DFT results

AlRh (space group C2/m) by r²SCAN => calculated bandgap energy 0.0 eV
Al2InAs3 (space group Cmc21), +0.75% uniaxial strain along [001] by HSE06 => volume per atom 25 Å^3/atom
RbLiCuAs (space group P21/m), biaxially strained by +1% in the (001) plane by GGA-PBEsol => effective mass of electrons 0.29 m0
RbMgCuTe2 (space group I-4m2), +1% uniaxial deformation along [110] by GGA-PBEsol => strain energy 0.218 meV/atom, axial stress under uniaxial loading (tensile positive) 0.253 GPa
Pd2InPb3 (space group Fmm2) by optPBE-vdW => heat of formation -0.2 eV/atom
La6InGe2 (space group P-62m) by PET-OMat-S (machine-learned potential) => lowest zone-centre optic mode frequency (negative when imaginary) 43.23 cm-1
Tl2SnCl6 (space group Fm-3m), +1.5% biaxial (001) strain at constant perpendicular cell length by HSE06@PBE => calculated smallest valence-to-conduction band gap at the same k-point 3.698 eV
Ta5Sb (space group Cmmm) by HSE06 (remark: doubtful: it includes the strain energy of another functional's geometry) => total energy with respect to the P2/m structure 1.50 meV/atom
TiMo4In (space group F-43m) by GGA-PBEsol => Poisson's ratio (Voigt–Reuss–Hill average) 0.337, longitudinal sound speed in the polycrystalline material 5.699 km s⁻¹, polycrystalline shear wave velocity 2.828 km s⁻¹, ΘD (elastic) 368.9 K
Ti2SnS6 (space group P-3m1) by r2SCAN+rVV10 => volume per atom 21 Å^3/atom
LaRuC2 (space group Cmcm) by MS1 => average DOS within approximately ±0.2 eV of the Fermi level 0.548 states/eV per atom
Ta7Pt6 (space group R-3m) by LDA (remark: doubtful: it includes the strain energy of another functional's geometry) => heat of formation -0.5 eV/atom
C18H4I4N4S4 (space group P-1), 2 GPa by r2SCAN+D3(BJ) => harmonic average of the effective mass of holes over crystal directions 2.158 m0
MoAlO2 (space group R-3m), 8 GPa by mBEEF => average DOS within approximately ±0.2 eV of the Fermi level 0.240 states/eV per atom, mean Fermi velocity ⟨vF⟩ 6.932 10⁵ m/s
RbLi2CrO4 (space group I-42m), opposite spins on successive (101) layers by LDA+U (remark: doubtful: it includes the strain energy of another functional's geometry) => total energy with respect to the ferromagnetically initialized calculation -0.65 meV per Cr atom
Y4Sb3Se (space group Pmm2) by r²SCAN => heat of formation -1.5 eV/atom
Au7Li (space group I4/mmm) by r²SCAN => heat of formation -0.2 eV/atom
Sn3SiC (space group Ima2), at 1 GPa by r²SCAN (remark: doubtful) => average DOS within approximately ±0.2 eV of the Fermi level 0.286 states/eV per atom
thoreaulite (Ta2SnO6), ε = +2% along [010], all other strain components zero by HSE06 => average nearest-neighbor distance ⟨dNN⟩ 1.934 angstrom, shortest Ta–neighbor distance in the first coordination shell 1.865 angstrom, maximum first-shell Ta–neighbour separation r_max 2.150 angstrom
Ni2Cu (space group P-3m1), +1.5% biaxial (0001) strain at constant perpendicular cell length by GGA-PBEsol => calculated bandgap energy 0.0 eV
Heusler Co2MnGa, biaxially strained by +2.4% in the (001) plane by GGA-PBEsol => average DOS within approximately ±0.2 eV of the Fermi level 0.635 states/eV per atom, mean Fermi velocity ⟨vF⟩ 1.837 10⁵ m/s, degree of spin polarisation around EF 65.53 %, maximum site-projected spin moment 2.649 Bohr magnetons, strain energy 8.909 meV/atom, mean in-plane normal stress in the tension-positive convention 5.605 GPa; vs experiment: unstrained Co2MnGa (L21, Fm-3m): ordered moment 3 μB (for Mn)
Li8Cu (space group I4/mmm), biaxially strained by +2% in the (100) plane by PET-OMat-S (machine-learned potential) => strain energy 1.407 meV/atom, mean in-plane normal stress in the tension-positive convention 0.644 GPa
Ta4Ge3P (space group R-3m) by PET-MAD-S 1.6 (machine-learned potential) => bulk modulus 146 GPa
TiAlO3 (space group Pnma), +1.5% uniaxial deformation along [010] by r²SCAN => maximum first-shell Ti–neighbour separation r_max 2.265 angstrom, ⟨ε⊥⟩ -0.397 %